At the mBEEF level, K on the Ag site in rhombohedral AgBS₂ [R3c, No. 161] (1 in every 6 substituted) shows a median energy of the optical transitions of 6.595 eV.
At the HSE06 level, rhombohedral lead hafnate [R3̄c, No. 167] shows a median energy of the optical transitions of 7.992 eV.